DFT results

- As2Te3 (C2/m), neutral Te vacancy (site 1 of 3), 30-atom cell, Te-rich: r2SCAN+D3(BJ)-ATM (remark: doubtful) formation enthalpy 1.62 eV
- MgAl2S2Se2 (R-3m), In substituting for Mg, under -2.4% of biaxial strain in the (0001) plane (on the ordered crystal's own axes), 1 in 4: PBE+D3(BJ) substitution energy E_sub 2.93 eV
- CaCdAsBr (P-6m2), (11-20) surface, 9.6 Å film: HSE06 IP 4.90 eV
- monoclinic CrCl₃, 2D slab, 2-layer stack: vdW-DF IP 6.90 eV
- rhombohedral TaMoS₂Se₂ (R3m): r2SCAN+D3(BJ) a-axis lattice constant 3.315 Å, lattice parameter c 37.32 Å
- rhombohedral NaTaO₃(112̄0) surface (R3c), film thickness 8.2 Å: PBE0@PBE IP 8.10 eV
- KLiTe (P4/nmm), under +1.5% of biaxial strain in the (001) plane: PBEsol calculated widest gap in the density of states around EF 2.453 eV, calculated energy gap between occupied and unoccupied states 2.453 eV
- trigonal B₂AsSb(112̄0) surface (P3m1), film thickness 5.3 Å: PBEsol+D3(BJ) work function φ 5.28 eV
- B19 MoPt(001) surface, film thickness 19.6 Å: LDA work function φ 5.45 eV
- wurtzite CdTe(101̄0) surface, film thickness 12.1 Å: PBE IP 5.31 eV [measured: CdTe (F-43m): ionisation energy 5.9 eV (photoemission threshold)]
- CsCl-type TlI, Iᵢ (q = 0), 32-atom supercell, I-rich conditions: PET-OMat-S (machine-learned potential) formation enthalpy 0.86 eV
- orthorhombic MnFePBr (Pmm2): LDA net magnetic moment μ 0.99 μ_B/atom
- cubic FeRu₃ (Pm3̄m): revPBE (remark: doubtful: it includes the strain energy of another functional's geometry) mixing energy relative to Ru and Fe in the Fm3̄m structure -2.148 meV/atom
- orthorhombic PtNiSi₂ (Pmn2₁): PBEsol (remark: doubtful: it includes the strain energy of another functional's geometry) enthalpy of formation -0.63 eV atom⁻¹
- calcite-type InBO₃ (R3̄c), N(O), doped with 4.17% nitrogen: r2SCAN (remark: doubtful) maximum site-projected spin moment 0.600 μB
- Zr3GeO8 (I-42m), neutral Zr vacancy (8-fold site), 24-atom cell, from the pure elements: PBEsol (remark: doubtful: it includes the strain energy of another functional's geometry) formation enthalpy 17.08 eV
- monoclinic BaSb₂(010) surface (C2/m), film thickness 10.3 Å: PBE nearest-neighbor distance averaged over all atoms 3.093 Å, separation of the film's two opposite outermost atomic planes 7.621 Å, shortest interatomic distance 2.811 Å
- rhombohedral ordered Al₀.₅In₁.₅S₃ (R3): revPBE (remark: doubtful: it includes the strain energy of another functional's geometry) enthalpy of formation -0.55 eV atom⁻¹
- monoclinic InGaSSe (Cm), 2D slab, 2-layer stack: PBE+D3(BJ) calculated Eg 1.33 eV
- WMoS3Te (P3m1): rev-vdW-DF2 a-axis lattice constant 3.254 Å, lattice parameter c 12.80 Å
- wurtzite MgO (P6₃mc): PBEsol hole effective mass (harmonic mean over directions) 0.969 m₀
- beta-MnO2 (P42/mnm), V substituting for Mn, 1 in 8: PBEsol a-axis lattice constant 4.401 Å, lattice parameter c 2.818 Å, mean distance between the dopant and its 6 nearest neighbours 1.869 Å, relative change in mean atomic volume 0.996 %
- tetragonal Ga₂AlAs₂Sb (I4̄m2): PET-OMAD-S (machine-learned potential) Hill shear modulus 33.20 GPa, Young's modulus E in the Hill approximation 83.69 GPa, C11 108.5 GPa, C12 23.95 GPa, C13 43.65 GPa, C33 84.74 GPa
- tetragonal PbSnTe₂ (P4/mmm), Se(Te) (next to 2 Pb and 4 Sn), 1 of 16 replaced: PBEsol a-axis lattice constant 4.493 Å, lattice parameter c 6.351 Å, mean distance between the dopant and its 6 nearest neighbours 3.091 Å, relative change in mean atomic volume -0.859 %